DFT results

We ran r²SCAN+rVV10 on the reaction [C2H2N3]* + MoO2Cl2 → Cl* + [C2H2N3]MoO2Cl at a full inhibitor layer of 1,2,4-triazole (bound by triazole + NH2* → C2H2N3* + NH3; 3.4 per nm²) on a-Si$_3$N$_4$ with 4.3 NH$_2$/nm² and 4.3 NH/nm² (surface cell area 1.16 nm²) (remark: not checked against measurements; its edge-sharing tetrahedra may be unusually reactive; one patch of a glass that a learned potential made; the slab has a lower form) and found that its energy of the adsorbed products relative to the separated reactants is -0.68 eV and its reaction energy from the separated reactants to the separated products is 0.40 eV.

When hcp Ru (11$\bar{2}$3)[1$\bar{1}$00] symmetric tilt grain boundary containing Al (most energetically favourable site, 1 impurity atom per 0.83 nm²) is calculated with r2SCAN, the distance from the Al solute to the nearest Ru atom is 2.65 Å, the Q$_{Bader}$(Al solute) is 1.85 e and the Voronoi volume V$_V$ of solute Al is 15.6 Å³.

We ran RPBE//rev-vdW-DF2 on I2 on the Al-terminated (110) surface of Al$_3$Ta (remark: the same calculation in rev-vdW-DF2 missed its lab check on binding energies; some starts fell apart, so it may be short-lived) and found that its G$_{ads}$ (harmonic), 10 Pa, 200 °C is 0.12 eV, its G$_{ads}$ (harmonic), 10 Pa, 300 °C is 0.35 eV and its G$_{ads}$ (harmonic), 10 Pa, 400 °C is 0.58 eV.

We ran PBEsol on r²SCAN geometries on substitutional Cu on the Ta site in amorphous TaB$_2$ (arithmetic mean over sites) (remark: not checked against measurements; a learned potential made the glass; some hops end in hardly any well; sites were chosen for an easy hop of the host's atom) and found that its energy barrier for hopping into an adjacent Ta vacancy is 0.31 eV.